DFT results

Compound; Symmetry; Method; Remark; Top optical phonon [cm⁻¹]
SrRuP; P4/nmm, #129; SevenNet-0 (machine-learned potential); without LO-TO splitting; 345
Mg2Zn3S2Te3; R3m; GGA-PBEsol; without LO-TO splitting; 329
La6GaSn2; P-62m; GGA-PBEsol; without LO-TO splitting; 215
HfTiSnS6; R3; r2SCAN+D3(BJ); without LO-TO splitting; 343